Calculations on PbS3 in P21/m with r²SCAN+rVV10 yield a field gradient Vzz (Pb) of 19.9 ×10²¹ V/m² and a field gradient's asymmetry (Pb) of 0.93.